Q: What does PBEsol on HSE06 geometries give for a nearest-neighbor N_O–N_O pair in monoclinic hafnium oxide (charge +2, spin 1, on the O site with 3 Hf at a mean 2.08 Å and the O site with 3 Hf at a mean 2.08 Å, about C1 symmetry) (remark: such values missed their lab check; not corrected for spin contamination; values under 150 MHz may be the supercell's)?
A: The electron spin dipole-dipole part of the fine-structure parameter D is 15100 MHz and the absolute value of the rhombic ZFS parameter E (spin-spin part) is 88 MHz.

Q: What does HSE06 + Boltzmann transport with a constant mean free path give for V2Al5Ge5 (No. 63) (r2SCAN structure, axes a < c < b) (remark: the same calculation in r2SCAN missed its lab check; the mean Hall coefficient's sign depends on the scattering that is assumed)?
A: The apparent Hall density at T = 295 K based on the magnitude of the average RH is 2.46 ×10²² cm⁻³ and the ratio of Hall mobility to mean free path (in nm) at 295 K is 0.785 cm2/V·s.

Q: What does r2SCAN-D4/SMD//B3LYP-D4 give for the aqueous cleavage of the Sn-O bond of Sn(OH)3-OSn(OH)3 (a cluster model of SnO2) by HF with H3O⁺ (3 further explicit waters, etchant at 1 mol/L, its parts already together, a path on which the metal first binds the new group) (remark: this method missed its lab check; the metal has fewer neighbors than in many solids, so may react far more easily than its film; the metal may hold too few waters; ωB97M-V's barriers on metals are below measured ones; forms with a further bridge, which can be much lower, were left out)?
A: The Gibbs free energy barrier at 25 °C (largest rise from the reactants or any preceding minimum) is 44.6 kJ mol⁻¹ and the log10 of the Eyring rate constant per bond (s⁻¹) at 25 °C and 1 M preassociated etchant is 5.0.

Task: estimate the transition-state theory on r2SCAN+rVV10 result for the etch step (*O)2SiF2 + SF4(g) → (*O)SiF3 + *OSF3 (SF4 breaking the Si-O back bond) on low-quartz SiO2 (0001) surface covered with geminal silanols at 9.7 OH groups per nm² (1.44 nm² cell) (remark: this method missed its lab check on barriers).
Answer: log₁₀[r(1 Torr, 25 °C)/s⁻¹] for reaction from the gas phase (r per free site) -29.0, log₁₀[r(1 Torr, 250 °C)/s⁻¹] for reaction from the gas phase (r per free site) -16.7, log₁₀[r(1 Torr, 600 °C)/s⁻¹] for reaction from the gas phase (r per free site) -9.9, log10 of the rate constant in s⁻¹ for passage from the adsorbed state through the TS at 25 °C -26.5, log10 of the rate constant in s⁻¹ for passage from the adsorbed state through the TS at 250 °C -10.5 and log10 of the rate constant in s⁻¹ for passage from the adsorbed state through the TS at 600 °C -1.9

Q: What does ωB97M-V/SMD//B3LYP-D4 with 12 explicit outer waters and a learned potential's vibrations give for the aqueous conversion of [Ca(OH)2(H2O)6] (square antiprismatic, singlet) to [Ca(OH)2(H2O)4] (octahedral, singlet) (balanced by liquid water) (remark: not checked against measurements; unsure by about 10 kJ/mol)?
A: The standard Gibbs free energy change at 25 °C is 12.0 kJ mol⁻¹.

Q: What does LAK on r2SCAN geometries give for an O atom (bonded to 2 Ga and 1 Zn; 3.35 Å from the defect) at interstitial H (charge -1; as a hydroxyl; nearest metals Ga at 2.5 Å, Ga at 2.6 Å, Ga at 2.6 Å, In at 2.7 Å and Ga at 3.4 Å) in amorphous In-Ga-Zn oxide (In:Ga:Zn = 1:2:1) (remark: such values missed their lab check; a learned potential made the glass; metals trap two of the electrons, and in HSE06 such forms are almost never as stable as charge +1; includes a lasting rearrangement of the glass)?
A: The C_Q (e²qQ/h) of ¹⁷O is -3.54 MHz.

Task: estimate the PBEsol result for polar orthorhombic (Pca21) Hf0.5Zr0.5O2 with Ti on 3.12% of the cation sites (stress-free, one quasi-random Zr16Hf15TiO64 cell, uniform polarization reversal through the tetragonal structure) (remark: not checked against measurements).
Answer: ferroelectric switching barrier 54.1 meV per formula unit, energy difference between the reversed and initial states at fixed dopant positions -0.2 meV per formula unit and spontaneous polarisation along c, taken as half the switched charge 54.4 μC/cm2

Task: estimate the ωB97M-V/SMD//B3LYP-D4 with no outer waters result for [TaOCl(OH)4]2- in aqueous media (distorted octahedral, singlet).
Answer: tantalum–chlorine Wiberg bond order (WBO) 0.26, Wiberg bond index for Ta–O(oxido) 1.64 and Wiberg index for the tantalum–hydroxide bond 0.68

Task: estimate the PBEsol result for wurtzite GaN with 12.5% Sr and 12.5% Ge on the cation sublattice (stress-free, one quasi-random Ga36Sr6Ge6N48 cell, single domain) (remark: the same calculation in r2SCAN+rVV10 missed its lab check; the gap is narrow, which makes responses unsure).
Answer: piezo coefficient d33 3.7 pm/V, piezo coefficient d31 -1.7 pm/V, piezo coefficient d15 -4.5 pm/V and piezoelectric strain coefficient d33,f of a laterally clamped film, along c 2.57 pm/V

Q: What does HSE06 on r2SCAN geometries give for an O atom (neighbours Ga at 1.80 Å (which has 4 O), Ga at 1.83 Å (3 O); 2.72 Å from the defect) at an O vacancy holding one H (charge 0; as H on metal; the missing O was bonded to 3 Ga; nearest metals Ga at 1.7 Å, Ga at 1.9 Å, Ga at 2.1 Å, Ga at 3.4 Å and Ga at 3.5 Å) in non-crystalline Ga-Zn oxide of metal composition Ga:Zn = 5:1 (remark: not checked against measurements; a learned potential made the glass; it may ionize in a larger cell; this form is never the stable one in HSE06)?
A: The isotropic ¹⁷O hyperfine constant a_iso is -132 MHz, the smallest-magnitude principal component of the oxygen-17 hyperfine interaction is -116 MHz, the ¹⁷O hyperfine principal value (intermediate in magnitude) is -117 MHz and the largest-magnitude principal component of the oxygen-17 hyperfine interaction is -162 MHz.

Q: What does B2GP-PLYP-D3(BJ)//ωB97X-D3(BJ) give for the gas-phase dissociative ionization e⁻ + Ni(EtCp)H → Ni(EtCp)⁺ + H + 2 e⁻ (remark: not checked against measurements; a ground state's spin is unsure)?
A: The thermodynamic energy threshold E_thr at 0 K is 9.44 eV.

Q: What does r2SCAN+rVV10 give for dicobalt hexacarbonyl tert-butylacetylene adsorbed on Si(100)-(2×1), with one H on each dimer atom (coverage 0.42 per nm², intact)?
A: The adsorbate charge state from Bader charge analysis (net charge, electron gain negative) is -0.04 e and the adsorbate-induced shift of the vacuum level is 0.17 eV.

Q: What does a collision-limit estimate on PBE0-D3(BJ) give for the gas-phase reaction TiCl2(OH)2 → TiCl(OH)2 + Cl (remark: not checked against measurements)?
A: The log10 k∞ (s⁻¹), upper bound, 200 °C is -26.0, the log10 k∞ (s⁻¹), upper bound, 300 °C is -18.5 and the log10 k∞ (s⁻¹), upper bound, 400 °C is -13.2.

Task: estimate the harmonic transition-state theory on r2SCAN+rVV10//rev-vdW-DF2 result for the reaction Sc(MeCp)* → Sc* + (MeCp)* on Al/Sc-terminated Al3Sc(111) (remark: the same calculation in rev-vdW-DF2 missed its lab check on barriers; a much lower path may exist; DFT didn't follow the whole path).
Answer: lg(k_fwd/s⁻¹) at 200 °C -13.1, lg(k_fwd/s⁻¹) at 300 °C -8.6, lg(k_fwd/s⁻¹) at 400 °C -5.4 and log10 of the reverse rate constant in s⁻¹ at 300 °C, per site at unit coverages 5.2

Task: estimate the HSE06 result for the O_i defect in cubic yttrium oxide (No. 206) (in its lowest form at each charge) (remark: not checked against measurements).
Answer: ΔE^f (q = 0, hydrostatic, ΔV/V0 = -1.5%) 109 meV, ΔE^f (q = 0, hydrostatic, ΔV/V0 = +1.5%) -107 meV, change in defect formation energy at -2% biaxial strain in the (001) plane, most favorable orientation, charge state 0 96 meV, change in defect formation energy at +2% biaxial strain in the (001) plane, most favorable orientation, charge state 0 -203 meV, change in defect formation energy at -1% strain under uniaxial stress along [110] for charge state 0, most favorable orientation -11 meV and change in defect formation energy at +1% strain under uniaxial stress along [110] for charge state 0, most favorable orientation -77 meV

Q: What does r2SCAN+rVV10 give for wurtzite AlN with 25% Zn and 25% Hf on the cation sublattice (stress-free, one quasi-random Al24Zn12Hf12N48 cell)?
A: The mean Z* of Al normal to the c axis is 2.69 e, the mean c-axis Born effective charge of Al is 2.81 e, the mean Z* of Zn normal to the c axis is 1.89 e, the mean c-axis Born effective charge of Zn is 2.00 e, the mean Z* of Hf normal to the c axis is 3.64 e and the mean c-axis Born effective charge of Hf is 4.21 e.

Task: estimate the RPBE ΔSCF on r2SCAN+rVV10 geometries result for a C atom (bonded to H and 2 C, and to W of the surface; C-C 1.45 to 1.46 Å, C-surface W 2.19 Å; one of 2 alike) of intact adsorbed pyridine on adsorbate-free W(110) (coverage 0.88 per nm²) (remark: its lab check passed, but had no case like this).
Answer: binding energy Eb of the carbon 1s level with respect to the Fermi energy after calibration to one experimental line 283.99 eV

Task: estimate the rev-vdW-DF2 result for the reaction CO* → C* + O* on Al-terminated θ-CuAl2(001) precovered with 10.9 O per nm² (1.46 nm² cell) (remark: this method missed its lab check on clean surfaces' barriers; the layer has a lower arrangement that the search missed; the saddle has no imaginary mode on a rigid slab; the surface itself rearranges; the layer rearranges into a higher form than its reference, and a lower one may exist; may include a further rebuilding of the surface; any barrier to entering the layer is left out; the saddle is mainly another motion than the bond's breaking).
Answer: transition-state energy referenced to the vapor-phase reactant -0.62 eV

Q: What does r2SCAN give for a Ge dangling bond with three Ge back-bonds in the near-interface region of Ge(001) covered by Al2O3 (0.7 Å into the Ge from interface 1, the upper (001) face of Ge against Al2O3, total charge +1, reaction: among the atoms of Ge-H + H in a bond of the channel, a step that breaks Ge-Ge, Ge-H, Ge-O and Ge-H and forms Ge-Ge, Ge-O and O-H) (remark: one path at one site in one model; the start is hardly a minimum; not checked against measurements)?
A: The ΔE = E_final − E_initial is -1.71 eV.

Q: What does LAK + Boltzmann transport with a constant mean free path give for CaTl3 (No. 221) (r2SCAN structure) (remark: the same calculation in r2SCAN missed its lab check)?
A: The ordinary RH at 295 K (low-field limit, negative if electron-like) is -1.30 ×10⁻¹⁰ m³/C.

Task: estimate the transition-state theory on rev-vdW-DF2//r2SCAN+rVV10 result for the reaction C6H4N3* + H2 → benzotriazole + H* at a full inhibitor layer of benzotriazole (bound by benzotriazole → C6H4N3* + ½ H2; 4.7 per nm²) on clean copper (111) surface (1.48 nm² cell, gas at 10 Pa) (remark: r2SCAN+rVV10 missed its lab check on layers' densities and losses; other bonds change too).
Answer: Arrhenius desorption energy E_des of the gaseous product, T = 250 °C 1.03 eV and log10 of the desorption rate constant of the gaseous product in s⁻¹ at 250 °C 8.3

Q: What does r2SCAN give for an In atom (bonded to 5 O; 3.58 Å from the defect) at an O vacancy (charge +2; the missing O was bonded to 1 In, 1 Ga and 1 Zn; nearest metals Zn at 2.3 Å, In at 3.3 Å, Ga at 3.3 Å and In at 3.6 Å) in InGaZnO4 in a low-density amorphous state at 4.75 g/cm³ (remark: not checked against measurements; a learned potential made the glass; without the cell's charged background, about 0.2 eV higher per unit of positive charge; with the core hole its sign may differ)?
A: The initial-state chemical shift of the In 1s binding energy from its mean in the defect-free film is -0.61 eV and the change in the atom's initial-state In 1s binding energy on introducing the defect is 0.21 eV.

Task: estimate the PBEsol ΔSCF on r2SCAN+rVV10 geometries result for a Si atom (in C2H6Si; bonded to 2 C, and to 2 Ru of the surface) of reacted SiHMe3 (split into C2H6Si (on Ru), H (on Ru) and CH3 (on Ru)) on bare RuAl(110) (coverage 1.00 per nm²) (remark: not checked against measurements; other products may be lower).
Answer: core-level Si 2p3/2 binding-energy shift (relative to Si bonded to H and 3 C in gaseous SiHMe3, after adding the adsorbate-free surface's work function) -1.74 eV

Task: estimate the CCSD(T)//ωB97X-D3(BJ) result for the gas-phase protolysis Cu(Me-amd) + HCOOH → Cu(HCOO) + HMe-amd (HMe-amd: N,N'-dimethylacetamidine, Me-amd: N,N'-dimethylacetamidinate) (remark: the same calculation in ωB97M-V missed its lab check on transition metals' reaction enthalpies).
Answer: ΔH of reaction at 298 K -24.4 kJ mol⁻¹

Task: estimate the r2SCAN + spin-orbit coupling result for Mo2N (I41/amd) (remark: not checked against measurements; the phonons aren't converged; the lattice has imaginary phonons at 295 K in one or more functionals).
Answer: ρ₀λ product along a (constant mean free path approximation) 7.92 ×10⁻¹⁶ Ω m², ρ₀λ product along c (constant mean free path approximation) 8.96 ×10⁻¹⁶ Ω m² and product of bulk resistivity and electron mean free path, averaged over current directions, with constant mean free path 8.24 ×10⁻¹⁶ Ω m²

Task: estimate the r2SCAN result for the Al vacancy on Al/Y-terminated D019 Al3Y(0001) (ideal cut) (remark: not checked against measurements; this ideal face wouldn't be stable in equilibrium).
Answer: Vineyard attempt frequency ν* 10 THz and absolute value of the transition-state imaginary frequency 1.4 THz

Task: estimate the r2SCAN result for the coherent interface of C54 TiSi2(001) with Al-terminated α-Al2O3(0001) (matched at 1:1 surface cells, rotated by 0.1°, Al2O3 strained by 0.4% and -0.2%, with a the shortest axis and c the longest) (remark: not checked against measurements; an idealized interface; a lower structure may exist; the interface was relaxed in a higher electronic state).
Answer: work of separation on the TiSi2 side of the interface, with the TiSi2 interfacial layer left behind 2.36 J/m^2

Q: What does r2SCAN-D4/SMD//B3LYP-D4 give for Ti-O bond breaking by H2O in the water-solvated TiF3-OTi(OH)3 cluster model of TiO2 (3 further explicit waters, in pure water, hydrolysis) (remark: this method missed its lab check; includes the metal's uptake of water; the metal may hold too few waters; forms with a further bridge, which can be much lower, were left out)?
A: The Gibbs energy change ΔG for forming the prereaction complex from the separated reactants at 25 °C is -46.3 kJ mol⁻¹, the ΔG‡ (Ti–O cleavage, 25 °C, vs. separated reactants) is 8.7 kJ mol⁻¹ and the ΔG of the product complex vs. separated reactants (25 °C) is -1.5 kJ mol⁻¹.

Q: What does scalar-relativistic r2SCAN give for an isolated pair of neutral Y and Os atoms (lowest electronic state found, the interaction energy over the bare nuclei's repulsion) (remark: not checked against measurements; lacks spin-orbit coupling, which matters here)?
A: The screening function of the repulsive pair potential at 1.8 Å is -5.61e-05 and the screening function of the repulsive pair potential at 2 Å is -0.000176.

Q: What does ωB97M-V//ωB97X-D3(BJ) give for gaseous CCl3I (name: trichloroiodomethane)?
A: The change in cation energy upon optimization from the neutral structure to loosely bound fragments is -0.52 eV and the E(anion//anion) − E(anion//neutral) is -1.10 eV.

Q: What does rev-vdW-DF2 give for the reaction Co(acac)2* + H* → Co(acac)* + Hacac* on Si-terminated CoSi2(111) (Hacac: acetylacetone (enol), acac: acetylacetonate) (remark: this method missed its lab check; a lower path, on which other bonds change too, may exist; only an estimate, as no saddle converged)?
A: The activation energy relative to the separately adsorbed reactants is 1.08 eV.

Q: What does optB88-vdW//r2SCAN+rVV10 give for the reaction Si(OH)(OtBu)3 → C12H27O4Si* + H* (by O-H scission, opening one of the surface's Si-N bonds; Si(OH)(OtBu)3 = tris(tert-butoxy)(hydroxy)silane) on a-Si3N4 with 4.3 NH2/nm² and 4.3 NH/nm² (1.16 nm² cell) (remark: not checked against measurements; its edge-sharing tetrahedra may be unusually reactive; one patch of a glass that a learned potential made; the slab has a lower form)?
A: The ΔE, separated reactants → adsorbed products, annealed surface is -2.09 eV.